[r²SCAN+rVV10, harmonic] rock-salt SnSe (Fm-3m): highest phonon at Γ without the LO shift by r2SCAN = -36 cm⁻¹, top of the phonon spectrum by r2SCAN = 171 cm⁻¹